1. RbCdP in P4/nmm: DFT-LDA calculated energy gap 0.46 eV
2. half-Heusler TiCoSb in F-43m, -2% uniaxial strain along [110]: hybrid DFT (HSE06) calculated energy gap 1.31 eV
3. NbW in Imma: DFT (PBEsol) calculated energy gap 0.00 eV
4. La2InCu in Fm-3m, on the lattice of La2AgCu: DFT (PBEsol) calculated energy gap 0.00 eV
5. 4H-SiC in P63mc: rSCAN calculated energy gap 2.61 eV [experimental value: band gap = 3.26 eV (4H, below 5 K)]
6. zircon-type LuVO4, +2.4% uniaxial strain along [001]: TASK calculated energy gap 3.72 eV [experimental value: unstrained LuVO4 (I41/amd): band gap = 3.8 eV (single crystal)]
7. CdZn3Se2Te2 in R3m: r2SCAN+D3(BJ) calculated energy gap 0.47 eV
8. Rb2SeF4Br2 in I4/mmm: SCAN0 calculated energy gap 3.65 eV
9. SrCuGe in P63/mmc, +0.8% biaxial strain in the (11-20) plane: r2SCAN+D3(BJ)-ATM calculated energy gap 0.00 eV
10. PtS in P42/m, +0.75% biaxial strain in the (001) plane: hybrid DFT (HSE06) calculated energy gap 1.29 eV [experimental value: PtS (tetragonal, B17, P42/mmc): band gap = 0.64 eV (polycrystal, thermal gap, p-type)]
11. La4Pt4SbP3 in Imm2, on the lattice of La4Pt4SbAs3: DFT (r2SCAN) calculated energy gap 0.00 eV
12. Cu2HgSiSe2S2 in Fmm2: HISS calculated energy gap 1.91 eV
13. InAl2N3 in I-4m2, +3% uniaxial strain along [110]: DD-r2SCANH calculated energy gap 3.32 eV
14. CoPdNi4 in P3m1, +2.4% uniaxial strain along [11-20]: PBEsol+DMFT calculated energy gap 0.00 eV
15. CaZrGeO5 in C2/c, +1.6% biaxial strain in the (001) plane, other dimensions held: DD-RSH-CAM calculated energy gap 7.29 eV
16. LiFeZr2O6 in R3: PBEsol+DMFT calculated energy gap 3.93 eV